Calculated properties

the IrGa2 (10-10) surface in P-62m, No. 189 (12.3 Å thick layer) was studied in SevenNet-l3i5 (machine-learned potential), where its γ_surf equals 0.9 J m⁻². Within DFT (r2SCAN), the ScAl2 (10-10) surface in P6_3/mmc, No. 194 (13.8 Å thick layer) is found to have a γ_surf of 1.4 J m⁻². The (10-10) surface of RhPt2Ga2 in P-3m1 (10.7 Å film) was studied in PET-OMat-S (machine-learned potential), where its γ_surf equals 1.8 J m⁻². Within DFT (LDA), the Sc5NiAg4 (110) surface in P4/mmm, No. 123 (9.3 Å thick layer) (remark: doubtful: it includes the strain energy of another functional's geometry) is found to have a γ_surf of 1.5 J m⁻². Within MACE-MPA-0 (machine-learned potential), the Ag3Zn3Al2 (010) surface in C2/m, No. 12 (6.9 Å thick layer) is found to have a γ_surf of 0.7 J m⁻². the Pt2CuIn4 (11-20) surface in R-3m, No. 166 (8.6 Å thick layer) was studied in DFT-PBEsol, where its γ_surf equals 1.0 J m⁻². Within hybrid DFT (HSE06), the MgTiN2 (11-20) surface in R-3m, No. 166 (7.5 Å thick layer) is found to have a γ_surf of 2.7 J m⁻². Within DFT (r2SCAN), the (100) surface of Zn5S4Se in I-4m2 (7.7 Å film) is found to have a γ_surf of 0.5 J m⁻². the Ta2Co (100) surface in I4/mcm, No. 140 (9.1 Å thick layer) was studied in DFT-PBEsol, where its γ_surf equals 3.2 J m⁻². the BaIrSbO6 (11-20) surface in P312, No. 149 (10.6 Å thick layer) was studied in DFT (r2SCAN), where its γ_surf equals 0.9 J m⁻². Within PET-OMat-S (machine-learned potential), the Ru2Ir3Co2 (001) surface in C2/m, No. 12 (15.6 Å thick layer) is found to have a γ_surf of 2.6 J m⁻². Within DFT (LDA), the ZrNbMn2 (110) surface in Fm-3m, No. 225 (8.7 Å thick layer) (remark: doubtful: it includes the strain energy of another functional's geometry) is found to have a γ_surf of 3.5 J m⁻². Within DFT-PBEsol, the α-Sr2CrO4 (001) surface in I4/mmm, No. 139 (6.3 Å thick layer) is found to have a γ_surf of 0.7 J m⁻². Within HISS, the Y2Ir3Ga (10-10) surface in P6_3/mmc, No. 194 (4.7 Å thick layer) (remark: doubtful: it includes the strain energy of another functional's geometry) is found to have a γ_surf of 2.0 J m⁻². Within DFT-PBEsol, the GaGe2Sb (110) surface in I-42d, No. 122 (10.4 Å thick layer) is found to have a γ_surf of 0.8 J m⁻². Within BLYP, the (110) surface of LiScIrSb in F-43m (11.3 Å film) (remark: doubtful: it includes the strain energy of another functional's geometry) is found to have a γ_surf of 0.6 J m⁻². The (001) surface of KBH4 in P42/nmc (16.3 Å film) was studied in DFT (r2SCAN), where its γ_surf equals 0.1 J m⁻². the Ti2Pt2Pd (100) surface in P4/mbm, No. 127 (7.3 Å thick layer) was studied in r2SCAN+SOC (remark: doubtful: it includes the strain energy of another functional's geometry), where its γ_surf equals 2.3 J m⁻². Within PET-OMat-S (machine-learned potential), the Mo2PtPd6 (100) surface in C2/m, No. 12 (11.0 Å thick layer) is found to have a γ_surf of 1.7 J m⁻². the V4Mo5 (110) surface in C2/m, No. 12 (14.9 Å thick layer) was studied in MACE-MPA-0 (machine-learned potential), where its γ_surf equals 3.2 J m⁻². the chromium monosilicide (110) surface in P4/nmm, No. 129 (10.6 Å thick layer) was studied in PET-OMat-S (machine-learned potential), where its γ_surf equals 1.8 J m⁻². the La3PSe2 (001) surface in Immm, No. 71 (19.2 Å thick layer) was studied in r2SCAN+SOC, where its γ_surf equals 0.8 J m⁻². Within vdW-DF, the (100) surface of In8Sn3 in C2/m (5.1 Å film) (remark: doubtful: it includes the strain energy of another functional's geometry) is found to have a γ_surf of 0.2 J m⁻². Within PET-MAD-S 1.6 (machine-learned potential), the HfPo (11-20) surface in P6_3/mmc, No. 194 (3.7 Å thick layer) is found to have a γ_surf of 0.6 J m⁻².